First-principles data

1. reaction BC* → B* + C* on Al/Co-terminated CoAl(110): rev-vdW-DF2 (remark: the saddle has no imaginary mode on a rigid slab) stretched B-C bond length in the TS geometry (bond breaking) 2.27 Å, change in forward activation energy on including zero-point energy -0.03 eV